First-principles data

[HSE06 on r2SCAN+rVV10 geometries] substrate-free Hf0.5Zr0.5O2 film 8 cation layers thick, cut parallel to the (-101) plane of the monoclinic P21/c crystal, Hf and Zr ordered in alternating planes, 1 × (O → 2 F) per face per 35 Å² surface cell (remark: not checked against measurements; the k-mesh can miss a band edge): EA (bulk band edge, mean of both faces) = 4.11 eV
[one-shot HSE06 on r2SCAN+rVV10 orbitals and geometries] unsupported 3-cation-layer (010) slab cleaved from ferroelectric o-ZrO2 (Pca21), polar c axis, bare surfaces (remark: not checked against measurements; it may have no barrier to the lower form; only metastable; the k-mesh can miss a band edge): depth of the bulk conduction band minimum below the higher of the two surface vacuum levels = 2.93 eV, EA (bulk band edge, lower-vacuum-level surface) = 2.61 eV
[one-shot HSE06 on r2SCAN+rVV10 orbitals and geometries] substrate-free HfO2 film 6 cation layers thick, cut parallel to the (010) plane of the monoclinic P21/c crystal, surface loading of 3 H2O for every 26 Å² of each face (remark: not checked against measurements; some molecules are loosely bound and turn easily; sensitive to the arrangement of H; the k-mesh can miss a band edge): EA (bulk band edge, mean of both faces) = 0.69 eV